Calculated properties

Lu2ZnS4 (Fd-3m) by RPBE (remark: doubtful: it includes the strain energy of another functional's geometry) -> energy of formation -1.6 eV per atom
CdZn2SeTe2 (#8) by LDA -> energy of formation -0.5 eV per atom
BaBeS4 (#14) by r2SCAN (remark: doubtful: it includes the strain energy of another functional's geometry) -> energy of formation -0.9 eV per atom
Pb3CoTa2O9 (#35) by PBE+U -> energy of formation -2.3 eV per atom
lanthanum lutetium oxide (LaLuO3) (#156) by SevenNet-0 (machine-learned potential) -> energy of formation -3.5 eV per atom
Co3Bi2Te2 (#12) by MACE-MPA-0 (machine-learned potential) -> energy of formation 0.0 eV per atom
tetragonal barium titanium oxide (#99) by PW91 -> energy of formation -3.2 eV per atom [observed: formation enthalpy = -1659.8 kJ/mol (298 K)]
MoReS2Se2 (#156) by MACE-MPA-0 (machine-learned potential) (remark: doubtful: it includes the strain energy of another functional's geometry) -> energy of formation -0.4 eV per atom